Computed values

## Na₂CdSnCl₆ in R3, #146
DFT (PBEsol) results
hole mass (harmonic mean over directions): 1.472 m_e

## C₄H₈N₁₀O₈ in P-1, #2, pressure: 2 GPa
DFT (LDA) results
remark: doubtful
hole mass (harmonic mean over directions): 4.270 m_e